Task: estimate the DFT (r2SCAN) result for Nb4FeSi3 (I4/mcm).
Answer: magnetic moment per atom 0.31 μ_B/atom

Task: estimate the r2SCAN+U result for Li2MgCrF6 (P1).
Answer: magnetic moment per atom 0.40 μ_B/atom

Q: What does r2SCAN+U+rVV10 give for CsLaMnCl6 (P312)?
A: The magnetic moment per atom is 0.56 μ_B/atom.

Task: estimate the r2SCAN+U result for ZnFeRhO4 (Imma).
Answer: magnetic moment per atom 0.00 μ_B/atom